Calculated properties

formula; space group; method; quadrupole coupling size (Au) [MHz]; highest NQR line (Au) [MHz]
AuLa₂Pt₃Zn₄; P4̄m2, no. 115; r2SCAN; 162; 80.9